Simulation summary

With r2SCAN meta-GGA, we obtain for wurtzite AlN with Zn on 16.7% of the cation sites and Ti on 16.7% of the cation sites ((0001) film at -1% biaxial strain, one quasi-random Al32Zn8Ti8N48 cell, uniform polarization reversal through the layered hexagonal structure) (remark: the same calculation in r2SCAN+rVV10 missed its lab check; real films switch at far lower fields) an E_c (intrinsic, max. path slope, forward) of 33.1 MV/cm and an intrinsic E_c from the steepest slope of the path (backward) of 32.3 MV/cm.
Calculations on the etch step (*O)Si(OH)3 + H2O(g) → *OH + Si(OH)4(g) (H2O breaking the last Si-O back bond, with a neighbouring group of the surface as the proton's relay; once the site has reacted with 2 H2O) on α-quartz SiO2(10-10) with 7.6 vicinal silanols per nm² (1.31 nm² cell) with HSE06-D3(BJ)//r2SCAN+rVV10 with a CCSD(T) cluster correction (remark: not checked against measurements) yield a reactant adsorption energy (negative if bound) of -0.73 eV, an energy of the separated products relative to the separated reactants of 0.89 eV, an E(adsorbed products) − E(separated reactants) of -0.20 eV and a desorption energy E_des of the volatile product of 1.09 eV.
With LAK on r2SCAN geometries, we obtain for a Zn atom (bonded to 5 O at 1.97 to 2.48 Å) in amorphous oxide with a metal composition of In:Ga:Zn = 1:1:4 (defect-free, quenched sample 6) (remark: such values missed their lab check; a learned potential made the glass) a ⁶⁷Zn quadrupolar coupling constant C_Q of -18.5 MHz.
Calculations on the Si-Al pair (Si_C–Al_C) in diamond (C) (charge +1, atom: Al with 9 C at 1.78 to 2.17 Å and 1 Si at 2.22 Å, part of the defect) with PBEsol ΔSCF on r2SCAN geometries (remark: such values missed their lab check, which had only other elements; one k-point can split like atoms by about 0.3 eV) yield a ΔE_B(Al 2p) relative to Al_C (q = -1) of 5.08 eV.
With r2SCAN meta-GGA, we obtain for an O atom (bonded to 3 Ga; 3.14 Å from the defect) at interstitial H (charge +1; as a hydroxyl; nearest metals Ga at 2.3 Å, Ga at 2.6 Å, Ga at 2.7 Å, Ga at 2.7 Å and Ga at 2.9 Å) in amorphous Ga2O3 (remark: such values missed their lab check; a learned potential made the glass) a C_Q (e²qQ/h) of ¹⁷O of 4.96 MHz and an EFG asymmetry parameter η of 0.85.
With r2SCAN meta-GGA, we obtain for cleavage on the (001) plane of Bi2O2Se (I4/mmm, #139) (anti-ThCr2Si2-type structure, cut between atomic planes 1.81 Å apart, with Se outermost on one side and Bi on the other) a traction at a rigid opening displacement of 0.15 Å of 4.88 GPa, a traction at a rigid opening displacement of 0.3 Å of 8.85 GPa, a traction at a rigid opening displacement of 0.45 Å of 11.9 GPa, a traction at a rigid opening displacement of 0.6 Å of 13.7 GPa, a traction at a rigid opening displacement of 0.8 Å of 14.9 GPa and a traction at a rigid opening displacement of 0.91 Å of 15.0 GPa.
With rev-vdW-DF2//r2SCAN+rVV10, we obtain for the etch step F(g) → F (on its neighbour Si), with the surface's Si-Si parted (the first reaction of F• near the C-Si back bond of (*Si)2CF2; once the site has reacted with 1 F2; C in place of the reacting Si atom) on Si(100)-(2×1):F with one F on each dimer atom (1.18 nm² cell) (remark: r2SCAN+rVV10 missed its lab check on barriers; a barrierless path may exist; a lower path may exist; another bond may react more easily; its electronic state is in doubt; semilocal DFT tends to lower or remove radicals' barriers; the etchant has already bound at the start; the path was followed in a higher electronic state; the saddle covers only part of the step; the saddle may be that of another motion) a reverse barrier of 0.36 eV.
Calculations on the Ti-C pair (Ti_Hf–C_O) in monoclinic HfO2 (P2_1/c, #14) (charge +1, spin 1/2, on the O site with 3 Hf at a mean 2.08 Å, about C1 symmetry, nucleus: O with 1 C at 1.39 Å, 1 Ti at 2.06 Å and 2 Hf at 2.34 to 2.56 Å, 1.39 Å from the atom with the most spin) with PBEsol on HSE06 geometries (remark: this charge is never the stable one) yield a ¹⁷O isotropic hyperfine coupling constant of -6.84 MHz, an anisotropic ¹⁷O hyperfine coupling constant b (A∥ = a + 2b) of -18.0 MHz, an e²qQ/h for ¹⁷O of -6.42 MHz and a spin density integrated over the atom's Voronoi cell of 0.113 electrons.
Calculations on the Hf-Cl pair (Hf_Zr–Cl_O) in monoclinic ZrO2 (P2_1/c, #14) (charge 0, spin 1/2, on the O site with 3 Zr at a mean 2.09 Å, about C1 symmetry, nucleus: Zr with 7 O at 2.03 to 2.32 Å, 4.02 Å from the atom with the most spin) with r2SCAN on HSE06 geometries (remark: hardly checked against measurements for such a metal; the orbital term is left out, and may be large; the isotropic part lacks core polarization; in a test radical the isotropic part was over 25% off the all-electron value) yield a Zr-91 spin-dipolar hyperfine constant A_dip (A∥ = A_iso + 2A_dip) of 0.96 MHz.
With transition-state theory on RPBE with r2SCAN+rVV10's prefactor, we obtain for a single Ta adatom at a densely packed step edge of Ir(100) (remark: the same calculation in r2SCAN+rVV10 missed its lab check on barriers; the prefactor is assumed, and may be tenfold off) a step-edge exchange rate per path for adatom descent at 25 °C of 3.1e-08 s⁻¹, a step-edge exchange rate per path for adatom descent at 100 °C of 0.00031 s⁻¹, a step-edge exchange rate per path for adatom descent at 250 °C of 11 s⁻¹ and a step-edge exchange rate per path for adatom descent at 400 °C of 3700 s⁻¹.
With PBE0-D3(BJ)//ωB97X-D3(BJ), we obtain for the gas-phase reaction of MoOCl3 with HN(CH3)2 giving MoO(N(CH3)2)Cl2 and HCl (remark: the same calculation in ωB97M-V missed its lab check on transition metals' reaction enthalpies) a ΔH of reaction at 298 K of -4.7 kJ/mol.
With ωB97M-V/SMD//B3LYP-D4, we obtain for the first intermediate in the aqueous cleavage of the Si-N bond of Si(NHSiH3)(NH2)2-NHSiH3 (a cluster model of silicon nitride) by H3PO4 with H3O⁺ (3 further explicit waters, etchant at 1 mol/L, its parts already together, associative path; at this point: adduct) a Wiberg bond order between the central Si and the leaving N of 0.80, a central Si atomic charge (IAO) of 1.74 e, a leaving-nitrogen IAO charge of -1.18 e and a Wiberg bond order (WBO) of the new silicon–oxygen bond of 0.59.
Calculations on adsorbed RuH2(PF3)4 on Ru(0001) with preadsorbed O at 7.5 atoms/nm² (1.59 nm² cell) with optB88-vdW//rev-vdW-DF2 (remark: the same calculation in rev-vdW-DF2 missed its lab check on clean surfaces; an adsorbed state may be short-lived; it may split as it lands) yield a binding energy to the surface (negative if bound) of -1.14 eV.
With PBEsol ΔSCF on HSE06 geometries, we obtain for an O atom (bonded to 1 H at 0.96 Å and 3 Ga at 1.98 to 2.14 Å; bonded to the added H; 1.3 Å into the β-Ga2O3 from the interface) at interstitial H (charge +1; 0.3 Å into the β-Ga2O3 from the interface) in a stack of non-crystalline SiO2 on the (-201) plane of beta-phase Ga2O3 (remark: atoms' shifts narrowly missed their lab check; one small model of the interface; a lower structure may be missing) an O 1s core-level shift relative to the same atom in the defect-free structure of 2.94 eV, an O 1s binding-energy shift excluding final-state screening, vs. the same atom with no defect of 2.27 eV and a final-state contribution to the O 1s core-level shift relative to the same atom without the defect of 0.67 eV.
With PBEsol on HSE06 geometries, we obtain for Fe on Si's site in 3C-SiC (F-43m) (3C polytype, charge +1, spin 1/2, about D2d symmetry, nucleus: Si with 4 C at 1.88 to 1.89 Å, 5.34 Å from the atom with the most spin, mean of 4 alike) (remark: the ground state is unsure; may be spin-contaminated; not a gapped ground state in this method) a spin density integrated over the atom's Voronoi cell of 0.000 electrons.
Calculations on the intermediate in the aqueous cleavage of the W-O bond of WO2(OH)-OWO2OH (a cluster model of WO3) by H3PO4 (2 further explicit waters, etchant at 1 mol/L, a path on which the metal first binds the new group; at this point: with the bond whole and a new group other than water on the metal) with ωB97M-V/SMD//B3LYP-D4 yield a Wiberg bond order between the central W and the leaving O of 0.95, a central W atomic charge (IAO) of 2.11 e and a leaving-oxygen IAO charge of -0.78 e.
Calculations on NaTaO3 (perovskite) ((110) film at +2% biaxial strain, space group Pna21, pseudocubic axes a ≤ b, single domain at 0 K and fixed strain) with DFT-LDA (remark: the same calculation in r2SCAN+rVV10 missed its lab check; functionals disagree on how polar it is; the cell is polar, so this may be a frozen ferroelectric's response; the soft mode is very sensitive to the pseudopotentials) yield a mean static dielectric constant ε_0 of 390, an out-of-plane static dielectric constant of 98.1, a total (electronic + ionic) dielectric constant along a of 117, a static permittivity ε_b of 117 and a zero-frequency relative permittivity for E ∥ c of 940.
Calculations on a vacancy of Al next to interstitial H in zinc-blende AlAs (F-43m) (charge -2, C3v symmetry, local vibrational mode: the highest of 2, mainly a stretch of As-H) with HSE06 at r2SCAN's lattice yield an ω_harm (64-site cell, 1 k-point) of 2181 cm^-1.
With r2SCAN meta-GGA, we obtain for Ni2Si (Pnma, #62) (Co2Si-type structure, axes b < a < c, in shear on (010) along [001], other stresses relaxed) a stored elastic energy under 21% shear deformation of 63.7 meV/atom and a stored elastic energy under 24.5% shear deformation of 77.0 meV/atom.
Calculations on an O atom (bonded to C, and to Ti of the surface) of intact adsorbed COS on TiN(100) (clean surface) (coverage 0.86 per nm²) with PBEsol ΔSCF on r2SCAN+rVV10 geometries (remark: not checked against measurements) yield a BE(O 1s) + Φ(adsorbate-free surface) − BE(O 1s, O bonded to C in COS gas) of -6.16 eV.
Calculations on a surface Al atom (bonded to F and 3 N; 1.8 Å below the adsorbate-free surface's top heavy atom; Al-F 1.66 Å, Al-N 1.87 to 1.90 Å; one of 2 alike) beside intact adsorbed AlCl3 on AlN(0001) with 0.75 F per top-layer Al atom (coverage 1.00 per nm²) with r2SCAN ΔSCF on r2SCAN+rVV10 geometries (remark: its lab check passed, but had no case like this; the slab has an unscreened polarization field; partly dissociated, with a bond stretched by over 18%; at best metastable, as a reacted form is lower; a bond of the surface opens) yield a core-hole screening contribution to the Al 2p3/2 BE shift relative to the substrate signal of 0.40 eV.
With optB88-vdW//rev-vdW-DF2, we obtain for Al(C2H5)2 on Al/Ru-terminated RuAl(110) (remark: the same calculation in rev-vdW-DF2 missed its lab check) a reaction energy of formation from solid aluminum, gaseous CH4 and gaseous H2 of 0.81 eV.
Calculations on Mg on the Al site in theta-Al2O3 (charge 0, spin 1/2, on the Al site with 6 O at a mean 1.93 Å, about C1 symmetry, nucleus: O with 3 Al at 1.77 to 1.87 Å, 2.64 Å from the atom with the most spin) with HSE06 hybrid DFT (remark: HSE06, which gave the structure, may spread the hole too far) yield an integrated p spin density inside the atomic PAW sphere of 0.046 electrons.
With r2SCAN+rVV10//rev-vdW-DF2, we obtain for MoOCl4(a) → MoOCl3(a) + Cl(a) on Si-terminated t-MoSi2(112) predosed to a coverage of 5.6 I atoms/nm² (1.24 nm² cell) (remark: the same calculation in rev-vdW-DF2 missed its lab check on clean surfaces' barriers; the surface itself rearranges; the layer rearranges into a higher form than its reference, and a lower one may exist; the search may have missed a lower arrangement of the layer; it binds differently on the clean surface) a TS energy shift, covered minus clean surface, gas-referenced of 1.32 eV.